Simulation summary

We ran PBE on ZrSi5C6 in P31m and found that its formation energy is -0.18 eV per atom. When TaOS in Pmn21, no. 31 is calculated with vdW-DF (remark: doubtful: it includes the strain energy of another functional's geometry), the formation energy is -1.77 eV per atom. We ran PET-OMat-S (machine-learned potential) on AsGa2AlN4 in P-42m, no. 111 and found that its formation energy is -0.24 eV per atom. In the lab, TaC (Fm-3m) shows a formation enthalpy of -34.6 kcal/mol (298 K). We ran r²SCAN on rock-salt TaC in Fm-3m and found that its formation energy is -0.74 eV per atom. We ran LDA on Cu3InS3 in R-3, no. 148 (remark: doubtful: it includes the strain energy of another functional's geometry) and found that its formation energy is -0.37 eV per atom. We ran MACE-MPA-0 (machine-learned potential) on Bi2NiZn in P-3m1, no. 164 and found that its formation energy is -0.03 eV per atom. We ran PBE+U on GaCoSr2O5 in Fmmm, no. 69 and found that its formation energy is -2.42 eV per atom. We ran rev-vdW-DF2 on BiCr2Br2I in Pmm2, no. 25 and found that its formation energy is -0.36 eV per atom. We ran PBE on Ni2FeNd2Ge5 in Ibam, no. 72 and found that its formation energy is -0.60 eV per atom. We ran LDA on LiBSiO4 in I-4, no. 82 (remark: doubtful: it includes the strain energy of another functional's geometry) and found that its formation energy is -2.93 eV per atom. Measurements on GeO2 (phase not stated) find a formation enthalpy of -1.86 eV/atom (298 K). We ran MACE-MPA-0 (machine-learned potential) on α-cristobalite GeO2 in P41212 and found that its formation energy is -1.79 eV per atom. We ran MACE-MPA-0 (machine-learned potential) on RuIrNiSi6 in P3m1 and found that its formation energy is -0.39 eV per atom. We ran LAK on VCuBr2F in P2/m (remark: doubtful: it includes the strain energy of another functional's geometry) and found that its formation energy is -1.47 eV per atom. When Ga2NP in P3m1, no. 156 is calculated with r²SCAN, the formation energy is -0.29 eV per atom. Experiment gives Re2N (phase not stated) a formation enthalpy of 4.1 kJ/mol, or 0.014 eV/atom (298 K). We ran LAK on Re2N in P63/mmc, no. 194 (remark: doubtful: it includes the strain energy of another functional's geometry) and found that its formation energy is -0.01 eV per atom. We ran WC on GeSi3O8 in C2 (remark: doubtful: it includes the strain energy of another functional's geometry) and found that its formation energy is -2.47 eV per atom. When FeVSb in F-43m, no. 216 is calculated with LDA, the formation energy is -0.29 eV per atom. We ran PBEsol on ScInO3 in C2/m, no. 12 and found that its formation energy is -2.54 eV per atom. We ran PBEsol on Mo3NbSi3Ge in Pm, no. 6 and found that its formation energy is -0.30 eV per atom. We ran r²SCAN on Li2AlPTe in P4/mmm and found that its formation energy is -0.60 eV per atom. When Ni6CoMn in P4/mmm, no. 123 is calculated with LDA (remark: doubtful: it includes the strain energy of another functional's geometry), the formation energy is 0.01 eV per atom. When InNi2Sb in Immm, no. 71 is calculated with rSCAN (remark: doubtful: it includes the strain energy of another functional's geometry), the formation energy is 0.09 eV per atom. When Pb2TeSe in Pmc21, no. 26 is calculated with rev-vdW-DF2, the formation energy is -0.48 eV per atom. We ran PBE+U on Eu3SrGe6Si2 in C2, no. 5 and found that its formation energy is -0.42 eV per atom. When GaAl2InP3Sb in P1, no. 1 is calculated with SevenNet-l3i5 (machine-learned potential), the formation energy is -0.36 eV per atom. Experimentally, GaP (F-43m) has a formation enthalpy of -102 kJ/mol (cubic). We ran PBEsol on gallium(III) phosphide (GaP) and found that its formation energy is -0.41 eV per atom. We ran optB88-vdW on GaSbP2 in P-4m2 and found that its formation energy is 0.14 eV per atom. We ran PBE on In6P5As in Cm, no. 8 and found that its formation energy is -0.13 eV per atom. When NiPtRuFe3 in P3m1, no. 156 is calculated with PBE (remark: not the ground state; doubtful: it includes the strain energy of another functional's geometry), the formation energy is 0.13 eV per atom. We ran r²SCAN on Nb3MoCo12 in P4/mmm (remark: doubtful: it includes the strain energy of another functional's geometry) and found that its formation energy is 0.04 eV per atom. We ran r²SCAN on ScInZn3O6 in R3m, no. 160 and found that its formation energy is -2.12 eV per atom. We ran PBEsol on Hf2BiLiO6 in I-42m, no. 121 and found that its formation energy is -2.71 eV per atom.